Compound	Space group	Theory	Remark	Result	experimental value
ZrZnIn₂	P4/mmm, No. 123	OFR2	-	DOS within ~0.2 eV of EF 0.252 states/eV per atom; avg. Fermi velocity vF 8.512 10⁵ m/s	-
AuAgSe₄	P2/c, No. 13	LDA	doubtful: it includes the strain energy of another functional's geometry	formation enthalpy -0.03 eV/atom	-
gamma′-Ni₃Ga	-	HISS	-	magnetic moment per atom 0.32 μ_B/atom	Ni3Ga (Pm-3m): saturation moment per atom = 0.029 μB (doped with 0.1 at.% Fe; printed per Fe atom, magnetization)
γ-CuTi-type TiAg	-	PBEsol	-	phonon-limited basal-plane resistivity at 300 K 9.282 μΩ·cm; c-axis electron-phonon resistivity at 300 K 15.95 μΩ·cm; electron-phonon mass enhancement parameter λ 0.174; electron mean free path at 300 K 18.39 nm	-